First-principles data

Calculations on Ni6Si2B (P-62m) (gap: HSE06, wavelength: 193, period: 100, width: 30, height: 150) with an index that was given by hand (remark: with an index that was given by hand) yield a WGP extinction ratio at 193 nm of 14.6 dB, a wire-grid polarizer transmittance at 193 nm of 28 %, a film RI at 193 nm of 1.22 and a film extinction coefficient at 193 nm of 2.05.

Calculations on nickel tungsten oxide (P2/c, no. 13) (gap: G0W0, wavelength: 193, period: 100, width: 30, height: 150) with Meep, on r²SCAN+U with the gap of VASP's G₀W₀@r²SCAN yield a WGP extinction ratio at 193 nm of 26.6 dB and a wire-grid polarizer transmittance at 193 nm of 28 %.

With Meep, on r²SCAN, we obtain for PrGa₄ (Imma, no. 74) a WGP extinction ratio at 193 nm of 10.4 dB and a wire-grid polarizer transmittance at 193 nm of 30 %.

Calculations on BaIn₃Sn₂ (P3̄m1, no. 164) with Meep, on r²SCAN+rVV10 yield a WGP extinction ratio at 193 nm of 3.6 dB and a wire-grid polarizer transmittance at 193 nm of 27 %.

With Meep, on r²SCAN, we obtain for YCu6O8Cl (Fm-3m) a WGP extinction ratio at 193 nm of 17.6 dB and a wire-grid polarizer transmittance at 193 nm of 37 %.

With Meep, on r²SCAN, we obtain for ErMg₅Rh₆ (Cmmm, no. 65) a WGP extinction ratio at 193 nm of 13.0 dB and a wire-grid polarizer transmittance at 193 nm of 24 %.

With Meep, on r²SCAN, we obtain for MgGaAl (Pnma, no. 62) a WGP extinction ratio at 193 nm of 3.7 dB and a wire-grid polarizer transmittance at 193 nm of 27 %.

With Meep, on r²SCAN+rVV10, we obtain for Ba2Sn2Bi (Cmmm) a WGP extinction ratio at 193 nm of 11.5 dB and a wire-grid polarizer transmittance at 193 nm of 26 %.

Calculations on gadolinium digermanate (P1, no. 1) with Meep, on r²SCAN with the gap of HSE06 yield a WGP extinction ratio at 193 nm of 7.1 dB and a wire-grid polarizer transmittance at 193 nm of 63 %.

Calculations on Cu₂Ni₃Se₈ (C2/m, no. 12) (gap: HSE06, wavelength: 193, period: 100, width: 30, height: 225) with Meep, on r²SCAN yield a WGP extinction ratio at 193 nm of 46.3 dB and a wire-grid polarizer transmittance at 193 nm of 17 %.

With Meep, on r²SCAN, we obtain for BaIn₂Ge₂ (P3̄m1, no. 164) a WGP extinction ratio at 193 nm of 6.8 dB and a wire-grid polarizer transmittance at 193 nm of 26 %.

With Meep, on r²SCAN with the gap of HSE06, we obtain for ordered MgGe₀.₅Si₀.₅N₂ (Pmn2₁, no. 31) a WGP extinction ratio at 193 nm of 10.4 dB and a wire-grid polarizer transmittance at 193 nm of 46 %.

With Meep, on r²SCAN+rVV10, we obtain for CaAc₂Ge₂ (P4/mbm, no. 127) a WGP extinction ratio at 193 nm of 12.3 dB and a wire-grid polarizer transmittance at 193 nm of 26 %.

With Meep, on r²SCAN with the gap of HSE06, we obtain for K₂Er₂B₂SeO₁₀ (P2₁/c, no. 14) a WGP extinction ratio at 193 nm of 2.7 dB and a wire-grid polarizer transmittance at 193 nm of 81 %.

Calculations on SrRh₂Sn₂ (P4/nmm, no. 129) with Meep, on r²SCAN+rVV10 yield a WGP extinction ratio at 193 nm of 21.0 dB and a wire-grid polarizer transmittance at 193 nm of 27 %.

With Meep, on r²SCAN, we obtain for SrMg₄Tl₂ (P4₂/mnm, no. 136) a WGP extinction ratio at 193 nm of 0.7 dB and a wire-grid polarizer transmittance at 193 nm of 23 %.

With Meep, on r²SCAN, we obtain for ScRu₃Al₂ (P3̄m1, no. 164) a WGP extinction ratio at 193 nm of 17.4 dB and a wire-grid polarizer transmittance at 193 nm of 30 %.

Calculations on rock-salt lanthanum monoxide (Fm3̄m, no. 225) with Meep, on r²SCAN+rVV10 yield a WGP extinction ratio at 193 nm of 12.9 dB and a wire-grid polarizer transmittance at 193 nm of 47 %.

With Meep, on r²SCAN, we obtain for Mo₃Si₄ (I4̄3d, no. 220) a WGP extinction ratio at 193 nm of 24.5 dB and a wire-grid polarizer transmittance at 193 nm of 32 %.

Calculations on cubic SrVO3 (Pm-3m) with Meep, on r²SCAN yield a WGP extinction ratio at 193 nm of 16.1 dB and a wire-grid polarizer transmittance at 193 nm of 36 %.

Calculations on AsTeSe₃ (P2₁/m, no. 11) with Meep, on r²SCAN+rVV10 yield a WGP extinction ratio at 193 nm of 7.0 dB and a wire-grid polarizer transmittance at 193 nm of 20 %.

Calculations on Sc2CuAl2 (C2/m) with Meep, on r²SCAN yield a WGP extinction ratio at 193 nm of 15.7 dB and a wire-grid polarizer transmittance at 193 nm of 33 %.

With Meep, on r²SCAN+rVV10, we obtain for Ga₄GeTe₃ (Pm3̄m, no. 221) a WGP extinction ratio at 193 nm of 14.4 dB and a wire-grid polarizer transmittance at 193 nm of 29 %.

Calculations on Tb₃Sb₅O₁₂ (I4̄3m, no. 217) with Meep, on r²SCAN with the gap of HSE06 yield a WGP extinction ratio at 193 nm of 30.1 dB and a wire-grid polarizer transmittance at 193 nm of 30 %.